Calculated properties

Q: What does r2SCAN+rVV10 give for rhombohedral Rb3Au3Sb2 (R-3m)?
A: The static dielectric constant ε0 is 13.5.

Task: estimate the HSE06 hybrid DFT result for monoclinic K2MgZrO4 (C2/m).
Answer: calculated electronic band gap 5.11 eV

Q: What does r2SCAN meta-GGA give for tetragonal TaPt2Zn (I4/mmm)?
A: The E_f is -0.58 eV atom⁻¹.

Q: What does the Bethe-Salpeter equation (on r2SCAN's bands, from HSE06's gap) give for Na4TiSe4 (Pnma) (gap: HSE06)?
A: The excitation energy of the lowest bright exciton (using the HSE06 band gap) is 2.17 eV.

Q: What does r2SCAN meta-GGA give for tetragonal PbBi2Ta2O9?
A: The ion-clamped dielectric constant (r²SCAN) is 6.02.

Task: estimate the HSE06 hybrid DFT result for monoclinic AgSbI4 (P2/m).
Answer: calculated electronic band gap 1.69 eV

Task: estimate the rev-vdW-DF2 result for rhombohedral SnSeS (R-3m).
Answer: volume 25.2 Å³ per atom

Q: What does DFT (PBEsol) give for cubic YPtH3 (Pm-3m)?
A: The magnetic moment per atom is 0.00 μB/atom.